Simulation summary

LaMoN3 (Ama2); HSE06; absorption edge at α = 10 μm⁻¹ 2.880 eV; reflectance R at λ = 589 nm 25.49 %; optical constant n at 589 nm 3.038; imaginary part of the refractive index at 589 nm 0.071; optical constant n at 193 nm 2.410; imaginary part of the refractive index at 193 nm 1.715
GaBr2 (C2/m), under 1.5 GPa; rev-vdW-DF2; absorption edge at α = 10 μm⁻¹ 2.638 eV; reflectance R at λ = 589 nm 20.32 %; optical constant n at 589 nm 2.641; imaginary part of the refractive index at 589 nm 0.042; optical constant n at 193 nm 1.923; imaginary part of the refractive index at 193 nm 1.277
Mg2Ga2O5 (P63/mmc); HSE06; absorption edge at α = 10 μm⁻¹ 4.886 eV; reflectance R at λ = 589 nm 8.054 %; optical constant n at 589 nm 1.792; imaginary part of the refractive index at 589 nm 0.000; optical constant n at 193 nm 1.973; imaginary part of the refractive index at 193 nm 0.322
HfPtSSe3 (Cm); HSE06+D3; absorption edge at α = 10 μm⁻¹ 1.905 eV; reflectance R at λ = 589 nm 37.59 %; optical constant n at 589 nm 3.933; imaginary part of the refractive index at 589 nm 0.934; optical constant n at 193 nm 2.343; imaginary part of the refractive index at 193 nm 1.570
LaLu2TaO7 (Cmcm), +1.5% (001) biaxial strain, out-of-plane dimension fixed; PBEsol; absorption edge at α = 10 μm⁻¹ 4.178 eV; reflectance R at λ = 589 nm 15.83 %; optical constant n at 589 nm 2.321; imaginary part of the refractive index at 589 nm 0.000; optical constant n at 193 nm 2.229; imaginary part of the refractive index at 193 nm 0.963
InGaN2 (P-3m1); r2SCAN; absorption edge at α = 10 μm⁻¹ 3.343 eV; reflectance R at λ = 589 nm 25.81 %; optical constant n at 589 nm 3.060; imaginary part of the refractive index at 589 nm 0.123; optical constant n at 193 nm 2.500; imaginary part of the refractive index at 193 nm 2.655
GaTeS (P21/c); r2SCAN; absorption edge at α = 10 μm⁻¹ 1.020 eV; reflectance R at λ = 589 nm 37.90 %; optical constant n at 589 nm 2.967; imaginary part of the refractive index at 589 nm 1.837; optical constant n at 193 nm 2.059; imaginary part of the refractive index at 193 nm 2.013
Zn8S5Se2Te (P3m1), ε_biax = +1.5% in the (0001) plane; LAK; absorption edge at α = 10 μm⁻¹ 3.779 eV; reflectance R at λ = 589 nm 18.74 %; optical constant n at 589 nm 2.526; imaginary part of the refractive index at 589 nm 0.008; optical constant n at 193 nm 2.574; imaginary part of the refractive index at 193 nm 2.151
ScGeIO6 (P312); mBJ (remark: doubtful: the cell's symmetry or starting geometry may have kept it from a lower structure); absorption edge at α = 10 μm⁻¹ 2.979 eV; reflectance R at λ = 589 nm 14.07 %; optical constant n at 589 nm 2.200; imaginary part of the refractive index at 589 nm 0.003; optical constant n at 193 nm 1.965; imaginary part of the refractive index at 193 nm 0.650
GaCl3 (P-1), under 8 GPa; rev-vdW-DF2; absorption edge at α = 10 μm⁻¹ 4.164 eV; reflectance R at λ = 589 nm 14.40 %; optical constant n at 589 nm 2.223; imaginary part of the refractive index at 589 nm 0.000; optical constant n at 193 nm 2.596; imaginary part of the refractive index at 193 nm 0.480
AlAsSiS (P3m1), +1% (0001) biaxial strain, out-of-plane dimension fixed; HSE06+D3; absorption edge at α = 10 μm⁻¹ 3.276 eV; reflectance R at λ = 589 nm 22.61 %; optical constant n at 589 nm 2.813; imaginary part of the refractive index at 589 nm 0.000; optical constant n at 193 nm 2.339; imaginary part of the refractive index at 193 nm 1.921
Pb4HgO5 (I4/m); PBEsol; absorption edge at α = 10 μm⁻¹ 1.468 eV; reflectance R at λ = 589 nm 38.12 %; optical constant n at 589 nm 3.709; imaginary part of the refractive index at 589 nm 1.342; optical constant n at 193 nm 1.692; imaginary part of the refractive index at 193 nm 1.727
HgBe7S5Se3 (P3m1); r2SCAN+rVV10; absorption edge at α = 10 μm⁻¹ 4.160 eV; reflectance R at λ = 589 nm 18.87 %; optical constant n at 589 nm 2.535; imaginary part of the refractive index at 589 nm 0.040; optical constant n at 193 nm 3.601; imaginary part of the refractive index at 193 nm 1.348
trirutile ZnTa2O6, ε_biax = +1% in the (100) plane; HSE06; absorption edge at α = 10 μm⁻¹ 4.945 eV; reflectance R at λ = 589 nm 14.30 %; optical constant n at 589 nm 2.216; imaginary part of the refractive index at 589 nm 0.000; optical constant n at 193 nm 2.591; imaginary part of the refractive index at 193 nm 1.395
Ca2TiGeO6 (I4/m); TASK; absorption edge at α = 10 μm⁻¹ 4.405 eV; reflectance R at λ = 589 nm 12.49 %; optical constant n at 589 nm 2.093; imaginary part of the refractive index at 589 nm 0.000; optical constant n at 193 nm 2.073; imaginary part of the refractive index at 193 nm 0.493
MgBeZn2S4 (I-42m); PBEsol; absorption edge at α = 10 μm⁻¹ 3.953 eV; reflectance R at λ = 589 nm 19.22 %; optical constant n at 589 nm 2.561; imaginary part of the refractive index at 589 nm 0.000; optical constant n at 193 nm 2.715; imaginary part of the refractive index at 193 nm 2.194